{"formula": "a free-standing (010) film of 3 cation layers cut from polar orthorhombic (Pca21) ZrO2", "case": "polar axis c, bare", "xc": "HSE06 on r²SCAN+rVV10 geometries", "remark": "not checked against measurements; it may have no barrier to the lower form; only metastable", "specific surface energy (mean of both faces) [J/m^2]": 2.0, "ΔE_tot w.r.t. the bulk P21/c phase [meV per cation]": 1182.5, "absolute electrostatic potential energy difference between the vacuum regions on either side of the slab [eV]": 0.35}
{"formula": "unsupported (101) nanosheet comprising 8 cationic layers of orthorhombic Pca21-Hf₀.₅Zr₀.₅O₂", "case": "1 × (H⁺ attached to the negative side, Cl⁻ to the positive side) per 37 Å² cell, Hf and Zr occupying alternate planes, polar along c", "xc": "one-shot HSE06 on r²SCAN+rVV10 orbitals and geometries", "remark": "not checked against measurements", "specific surface energy (mean of both faces, relative to the crystal and free HCl at 0 K) [J/m^2]": 1.1, "E_rel w.r.t. monoclinic P21/c bulk and HCl(g) at 0 K [meV per cation]": 377.8, "energy of the parent bulk crystal relative to the bulk monoclinic (P21/c) phase [meV per cation]": 66.1, "reaction energy ΔE per +/− charge pair deposited on the surfaces of the adsorbate-free slab, with HCl as reactant (negative if downhill) [eV]": -3.297}
{"formula": "a free-standing (110) film of 8 cation layers cut from polar orthorhombic (Pca21) HfO2", "case": "polar axis c, with 1 × (O added as a peroxide) on each face per 36 Å² cell", "xc": "PBEsol on r²SCAN+rVV10 geometries", "remark": "not checked against measurements", "specific surface energy (mean of both faces, relative to the crystal and free O2 at 0 K) [J/m^2]": 1.7, "E_rel w.r.t. monoclinic P21/c bulk and O₂(g) at 0 K [meV per cation]": 530.1, "energy of the parent bulk crystal relative to the bulk monoclinic (P21/c) phase [meV per cation]": 60.0, "ΔE per O added as peroxide (from bare film + O₂, ΔE < 0 favourable) [eV]": -0.070, "absolute electrostatic potential energy difference between the vacuum regions on either side of the slab [eV]": 1.72}